Computed values

## Al₃InP₂As₂ (R3m), -1% biaxial strain in the (0001) plane
PBEsol results
lowest q = 0 optical phonon frequency ν_opt (minus sign if imaginary): 49.61 cm^-1
mean electronic dielectric constant ε∞: 9.490
zero-frequency electronic refractive index (directional average): 3.081
optical birefringence (extraordinary minus ordinary): 0.048

## Ca₂SrN₂ (P-3m1)
HSE06 results
calculated band gap: 2.62 eV

## AlCuCoTa (F-43m)
PBEsol results
aggregate compressional wave velocity VP: 5.213 km/s
shear sound speed (polycrystalline): 2.405 km/s
θD from the mean sound velocity: 342.0 K

## Al₂GaZr (I4/mmm), at 5 GPa
WC results
average DOS within approximately ±0.2 eV of the Fermi level: 0.306 states/eV per atom
mean carrier speed at the Fermi energy: 6.687 10⁵ m/s

## Zn₂SrO₃ (Immm)
DD-RSH-CAM results
calculated direct band gap: 5.129 eV

## CuTe (R3m)
HSEsol results
calculated band gap: 0.00 eV

## ZnAuNiY (R3m), +2.25% biaxial strain in the (0001) plane
HSE06 results
volume per atom: 18.8 Å³/atom

## V₂TiMo₃C₆ (P3m1)
PBEsol results
elastic constant C33: 528.9 GPa
elastic constant C44: 208.3 GPa
νH: 0.270
aggregate compressional wave velocity VP: 8.833 km/s
shear sound speed (polycrystalline): 4.956 km/s
θD from the mean sound velocity: 771.6 K